Computed values

Q: What does scalar-relativistic r2SCAN give for a neutral Ag atom interacting with a neutral W atom in vacuum (lowest-energy electronic solution found, interaction potential in units of the bare nucleus–nucleus Coulomb energy) (remark: not checked against measurements; lacks spin-orbit coupling, which matters here)?
A: The φ(r = 1.8 Å) is 0.000219, the φ(r = 2 Å) is 5.94e-05, the φ(r = 2.2 Å) is -2.26e-05 and the φ(r = 2.4 Å) is -6.23e-05.

Q: What does scalar-relativistic r2SCAN give for a neutral Be atom interacting with a neutral Sr atom in vacuum (lowest-energy electronic solution found, interaction potential in units of the bare nucleus–nucleus Coulomb energy) (remark: not checked against measurements)?
A: The φ(r = 2.4 Å) is 0.000558, the φ(r = 2.6 Å) is 0.000160, the φ(r = 2.8 Å) is 4.76e-06 and the φ(r = 3 Å) is -0.000280.

Q: What does scalar-relativistic r2SCAN give for a neutral S atom interacting with a neutral Sb atom in vacuum (lowest-energy electronic solution found, interaction potential in units of the bare nucleus–nucleus Coulomb energy) (remark: not checked against measurements)?
A: The φ(r = 1.2 Å) is 0.00619, the φ(r = 1.3 Å) is 0.00442, the φ(r = 1.4 Å) is 0.00301, the φ(r = 1.5 Å) is 0.00192, the φ(r = 1.6 Å) is 0.00108 and the φ(r = 1.8 Å) is 1.96e-05.

Q: What does scalar-relativistic r2SCAN give for a neutral F atom interacting with a neutral Mn atom in vacuum (lowest-energy electronic solution found, interaction potential in units of the bare nucleus–nucleus Coulomb energy) (remark: not checked against measurements)?
A: The φ(r = 0.4 Å) is 0.115, the φ(r = 0.45 Å) is 0.0907, the φ(r = 0.5 Å) is 0.0711, the φ(r = 0.6 Å) is 0.0444, the φ(r = 0.7 Å) is 0.0289 and the φ(r = 0.8 Å) is 0.0196.

Task: estimate the scalar-relativistic r2SCAN result for a neutral Si atom interacting with a neutral Ti atom in vacuum (lowest-energy electronic solution found, interaction potential in units of the bare nucleus–nucleus Coulomb energy) (remark: not checked against measurements; r2SCAN's free Ti atom has a configuration that isn't the lowest in CCSD(T)).
Answer: φ(r = 1.4 Å) 0.00332, φ(r = 1.5 Å) 0.00207, φ(r = 1.6 Å) 0.00112, φ(r = 1.8 Å) -9.53e-05 and φ(r = 2 Å) -0.000683

Q: What does scalar-relativistic r2SCAN give for a neutral Fe atom interacting with a neutral Cs atom in vacuum (lowest-energy electronic solution found, interaction potential in units of the bare nucleus–nucleus Coulomb energy) (remark: not checked against measurements)?
A: The φ(r = 0.7 Å) is 0.0227, the φ(r = 0.8 Å) is 0.0160, the φ(r = 0.9 Å) is 0.0110, the φ(r = 1 Å) is 0.00754, the φ(r = 1.1 Å) is 0.00525 and the φ(r = 1.2 Å) is 0.00374.

Task: estimate the scalar-relativistic r2SCAN result for an isolated pair of neutral He and Na atoms (lowest electronic state found, the interaction energy over the bare nuclei's repulsion) (remark: not checked against measurements).
Answer: φ(r = 0.25 Å) 0.284, φ(r = 0.3 Å) 0.231, φ(r = 0.35 Å) 0.192, φ(r = 0.4 Å) 0.164, φ(r = 0.45 Å) 0.145 and φ(r = 0.5 Å) 0.130

Task: estimate the scalar-relativistic r2SCAN result for a neutral Zn atom interacting with a neutral Sr atom in vacuum (lowest-energy electronic solution found, interaction potential in units of the bare nucleus–nucleus Coulomb energy) (remark: not checked against measurements).
Answer: φ(r = 0.25 Å) 0.176, φ(r = 0.3 Å) 0.136, φ(r = 0.35 Å) 0.106, φ(r = 0.4 Å) 0.0847, φ(r = 0.45 Å) 0.0680 and φ(r = 0.5 Å) 0.0552

Q: What does scalar-relativistic r2SCAN give for an isolated pair of neutral B and Ir atoms (lowest electronic state found, the interaction energy over the bare nuclei's repulsion) (remark: not checked against measurements; lacks spin-orbit coupling, which matters here)?
A: The φ(r = 1.3 Å) is 0.000426, the φ(r = 1.4 Å) is -0.000460 and the φ(r = 1.5 Å) is -0.00106.

Task: estimate the scalar-relativistic r2SCAN result for a neutral Rb atom interacting with a neutral W atom in vacuum (lowest-energy electronic solution found, interaction potential in units of the bare nucleus–nucleus Coulomb energy) (remark: not checked against measurements).
Answer: φ(r = 0.35 Å) 0.0825, φ(r = 0.4 Å) 0.0647, φ(r = 0.45 Å) 0.0513, φ(r = 0.5 Å) 0.0407, φ(r = 0.6 Å) 0.0256 and φ(r = 0.7 Å) 0.0169

Q: What does scalar-relativistic r2SCAN give for a neutral Te atom interacting with a neutral Lu atom in vacuum (lowest-energy electronic solution found, interaction potential in units of the bare nucleus–nucleus Coulomb energy) (remark: not checked against measurements)?
A: The φ(r = 1.5 Å) is 0.00103, the φ(r = 1.6 Å) is 0.000734, the φ(r = 1.8 Å) is 0.000310, the φ(r = 2 Å) is 5.7e-05, the φ(r = 2.2 Å) is -9e-05 and the φ(r = 2.4 Å) is -0.000168.

Task: estimate the scalar-relativistic r2SCAN result for an isolated pair of neutral Co and Mo atoms (lowest electronic state found, the interaction energy over the bare nuclei's repulsion) (remark: not checked against measurements; r2SCAN's free Co atom has a configuration that isn't the lowest in CCSD(T)).
Answer: φ(r = 0.9 Å) 0.00943, φ(r = 1 Å) 0.00617, φ(r = 1.1 Å) 0.00400, φ(r = 1.2 Å) 0.00252, φ(r = 1.3 Å) 0.00153 and φ(r = 1.4 Å) 0.000886

Task: estimate the scalar-relativistic r2SCAN result for a neutral O atom interacting with a neutral Ba atom in vacuum (lowest-energy electronic solution found, interaction potential in units of the bare nucleus–nucleus Coulomb energy) (remark: not checked against measurements).
Answer: φ(r = 1.1 Å) 0.00615, φ(r = 1.2 Å) 0.00345, φ(r = 1.3 Å) 0.00164, φ(r = 1.4 Å) 0.000409, φ(r = 1.5 Å) -0.000429 and φ(r = 1.6 Å) -0.00101

Task: estimate the scalar-relativistic r2SCAN result for an isolated pair of neutral Mg and Ba atoms (lowest electronic state found, the interaction energy over the bare nuclei's repulsion) (remark: not checked against measurements).
Answer: φ(r = 0.5 Å) 0.0641, φ(r = 0.6 Å) 0.0458, φ(r = 0.7 Å) 0.0327, φ(r = 0.8 Å) 0.0233, φ(r = 0.9 Å) 0.0170 and φ(r = 1 Å) 0.0129

Q: What does scalar-relativistic r2SCAN give for a neutral Kr atom interacting with a neutral Cs atom in vacuum (lowest-energy electronic solution found, interaction potential in units of the bare nucleus–nucleus Coulomb energy) (remark: not checked against measurements)?
A: The φ(r = 1.3 Å) is 0.00426, the φ(r = 1.4 Å) is 0.00335, the φ(r = 1.5 Å) is 0.00265, the φ(r = 1.6 Å) is 0.00209, the φ(r = 1.8 Å) is 0.00129 and the φ(r = 2 Å) is 0.000790.

Task: estimate the scalar-relativistic r2SCAN result for a neutral As atom interacting with a neutral Ru atom in vacuum (lowest-energy electronic solution found, interaction potential in units of the bare nucleus–nucleus Coulomb energy) (remark: not checked against measurements).
Answer: φ(r = 0.7 Å) 0.0223, φ(r = 0.8 Å) 0.0156, φ(r = 0.9 Å) 0.0111, φ(r = 1 Å) 0.00778, φ(r = 1.1 Å) 0.00536 and φ(r = 1.2 Å) 0.00359

Q: What does scalar-relativistic r2SCAN give for a neutral He atom interacting with a neutral In atom in vacuum (lowest-energy electronic solution found, interaction potential in units of the bare nucleus–nucleus Coulomb energy) (remark: not checked against measurements)?
A: The φ(r = 0.3 Å) is 0.183, the φ(r = 0.35 Å) is 0.148, the φ(r = 0.4 Å) is 0.119, the φ(r = 0.45 Å) is 0.0969, the φ(r = 0.5 Å) is 0.0800 and the φ(r = 0.6 Å) is 0.0566.

Task: estimate the scalar-relativistic r2SCAN result for a neutral Y atom interacting with a neutral Au atom in vacuum (lowest-energy electronic solution found, interaction potential in units of the bare nucleus–nucleus Coulomb energy) (remark: not checked against measurements).
Answer: φ(r = 1.4 Å) 0.00127, φ(r = 1.5 Å) 0.000859, φ(r = 1.6 Å) 0.000565, φ(r = 1.8 Å) 0.000202, φ(r = 2 Å) -1.18e-06 and φ(r = 2.2 Å) -0.000113

Task: estimate the scalar-relativistic r2SCAN result for a neutral S atom interacting with a neutral Xe atom in vacuum (lowest-energy electronic solution found, interaction potential in units of the bare nucleus–nucleus Coulomb energy) (remark: not checked against measurements).
Answer: φ(r = 3.25 Å) -7.96e-07

Task: estimate the scalar-relativistic r2SCAN result for an isolated pair of neutral B and As atoms (lowest electronic state found, the interaction energy over the bare nuclei's repulsion) (remark: not checked against measurements).
Answer: φ(r = 0.35 Å) 0.143, φ(r = 0.4 Å) 0.118, φ(r = 0.45 Å) 0.0951, φ(r = 0.5 Å) 0.0766, φ(r = 0.6 Å) 0.0508 and φ(r = 0.7 Å) 0.0350

Task: estimate the scalar-relativistic r2SCAN result for a neutral Ti atom interacting with a neutral As atom in vacuum (lowest-energy electronic solution found, interaction potential in units of the bare nucleus–nucleus Coulomb energy) (remark: not checked against measurements; r2SCAN's free Ti atom has a configuration that isn't the lowest in CCSD(T)).
Answer: φ(r = 1.5 Å) 0.00146, φ(r = 1.6 Å) 0.000862, φ(r = 1.8 Å) 2.81e-05 and φ(r = 2 Å) -0.000377

Q: What does scalar-relativistic r2SCAN give for a homonuclear pair of neutral krypton atoms in isolation (lowest-energy electronic solution found, interaction potential in units of the bare nucleus–nucleus Coulomb energy) (remark: this method missed its lab check on noble gases' repulsion below 80 eV)?
A: The φ(r = 0.7 Å) is 0.0248, the φ(r = 0.8 Å) is 0.0176, the φ(r = 0.9 Å) is 0.0131, the φ(r = 1 Å) is 0.00993, the φ(r = 1.1 Å) is 0.00758 and the φ(r = 1.2 Å) is 0.00581.

Q: What does scalar-relativistic r2SCAN give for a neutral K atom interacting with a neutral Lu atom in vacuum (lowest-energy electronic solution found, interaction potential in units of the bare nucleus–nucleus Coulomb energy) (remark: not checked against measurements)?
A: The φ(r = 1.3 Å) is 0.00289, the φ(r = 1.4 Å) is 0.00219, the φ(r = 1.5 Å) is 0.00166, the φ(r = 1.6 Å) is 0.00126, the φ(r = 1.8 Å) is 0.000739 and the φ(r = 2 Å) is 0.000434.

Q: What does scalar-relativistic r2SCAN give for an isolated pair of neutral Cu and Re atoms (lowest electronic state found, the interaction energy over the bare nuclei's repulsion) (remark: not checked against measurements)?
A: The φ(r = 0.35 Å) is 0.0857, the φ(r = 0.4 Å) is 0.0661, the φ(r = 0.45 Å) is 0.0519, the φ(r = 0.5 Å) is 0.0414, the φ(r = 0.6 Å) is 0.0264 and the φ(r = 0.7 Å) is 0.0167.